DFT results

Q: What does LDA give for orthorhombic zinc diphosphide (Pna2_1, orthorhombic)?
A: The min. optical phonon freq. at Γ (imag. as negative) is 83.46 1/cm.

Q: What does MACE-MPA-0 (machine-learned potential) give for monoclinic SnHg2TeSSe (P2_1, monoclinic)?
A: The mean atomic volume is 35.1 Å³/atom.

Task: estimate the HISS result for Zr2TaVN4 (P3m1) (remark: doubtful: the average over energy may be far from the value at the Fermi level itself, and can even change the other way).
Answer: DOS within ~0.2 eV of E_F 0.183 states/eV per atom

Q: What does r²SCAN give for rhombohedral PbGe2Si2 (R3m, rhombohedral) (remark: without LO-TO splitting)?
A: The highest optical phonon frequency at Γ is 379 1/cm.

Q: What does r²SCAN give for monoclinic calcium silver oxide (CaAgO2) (C2/m, monoclinic)?
A: The Voigt–Reuss–Hill shear modulus is 47.55 GPa, the VRH-averaged elastic modulus E is 124.1 GPa, the maximum zone-centre phonon frequency ω_max of the modelled cell is 466.0 1/cm, the Poisson's ratio (Voigt–Reuss–Hill average) is 0.305, the polycrystalline longitudinal elastic wave velocity v_l is 5.509 km/s and the v_t (polycrystal) is 2.916 km/s.

Task: estimate the r²SCAN result for monoclinic barium calcium tungstate (C2/m, monoclinic) (under uniaxial strain of -1% in the [001] direction).
Answer: a 10.26 Å, cell length b 5.956 Å, lattice parameter c 5.903 Å, ρ 6.683 g/cm³, mean distance to the closest neighbouring atom 2.127 Å and minimum distance from Ba to its nearest neighbors 2.759 Å

Task: estimate the PBEsol on HSE06 bands + SOC result for InGaAl2P4 (P-4m2).
Answer: directionally averaged electron mobility at 300 K 301.4 cm2/V·s, μ_e in the basal plane at 300 K 242.7 cm2/V·s, c-axis electron mobility μ_n (300 K) 418.8 cm2/V·s, μ_p at 300 K (isotropic average) 177.0 cm2/V·s, basal-plane μ_p at 300 K 184.7 cm2/V·s and hole mobility μ_h along [001] at 300 K 161.6 cm2/V·s

Task: estimate the LDA result for rhombohedral trinickel disulfide (R32, rhombohedral).
Answer: DOS within ~0.2 eV of E_F 0.356 states/eV per atom

Task: estimate the LDA result for orthorhombic aluminum tungsten oxide (AlWO4) (Cmmm, orthorhombic) (remark: doubtful: it includes the strain energy of another functional's geometry).
Answer: heat of formation -2.91 eV/atom

Q: What does r²SCAN give for monoclinic strontium magnesium lead telluride (Sr2MgPbTe4) (P2/m, monoclinic)?
A: The ε(0) is 21.7.

Q: What does GGA-PBEsol give for orthorhombic zirconium molybdenum carbide (ZrMo2C2) (Immm, orthorhombic)?
A: The DOS within ~0.2 eV of E_F is 0.599 states/eV per atom, the orientationally averaged unscreened plasma frequency is 4.789 eV and the orientation-averaged ρλ product is 10.06 10⁻¹⁶ Ω m².

Q: What does r²SCAN give for Sb2OSe2 (Cmc21) (remark: doubtful)?
A: The ⟨ε_∞⟩ is 15.10 and the isotropically averaged refractive index n(λ → ∞) is 3.886.